Calculated properties

Formula & Space group & System & Method & Result & observed \\
\hline
Re$_{6}$GaAs$_{13}$ & R3m, rhombohedral & hydrogen in an interstitial position & the study of a defect (r2SCAN, against HSE06's band edges) & defect formation energy at mid-gap under the most favorable growth conditions 1.47 eV & - \\
Pt$_{4}$Ga$_{3}$Ge$_{4}$ & R$\bar{3}$m, rhombohedral & - & r2SCAN & density 11.14 g/cm3; atomization energy per atom 4.67 eV per atom; total DOS at the Fermi energy 0.233 per eV per atom & - \\
Cs$_{8}$Mg$_{3}$Cd$_{9}$Te$_{4}$S$_{12}$ & Pc, monoclinic & - & r2SCAN+rVV10 & incompressibility 25 GPa & - \\
SrSn3Nb8O24 & P1 & - & r2SCAN & elastic modulus (E) 144 GPa & - \\
fluorite-type NiSi$_{2}$ & - & - & PBEsol & density 4.88 g/cm3; decomposition energy (negative if stable) -44 meV atom⁻¹; total DOS at the Fermi energy 0.29 per eV per atom & density = 4.83 g/cm³ (cubic, 298 K) \\
Ti2ReCoNiGa & P3m1 & - & r2SCAN & atomic volume 13.4 Å^3/atom & - \\
ordered In$_{1.5}$Al$_{0.5}$O$_{3}$ & R$\bar{3}$, rhombohedral & - & G0W0@r2SCAN & computed difference between the direct and fundamental G0W0 band gaps without excitonic effects 0.15 eV & - \\
Cs$_{6}$Li$_{5}$AlAs$_{2}$Te$_{2}$Se$_{2}$ & Ibam, orthorhombic & - & r2SCAN+rVV10 & atomic volume 30.4 Å^3/atom & - \\